[DFT (r2SCAN)] Ag2CuSiTe4 (space group I-42m), +1% uniaxial strain along [001]: lowest optical-branch frequency at the BZ center (negative for an imaginary mode) = 46.99 cm-1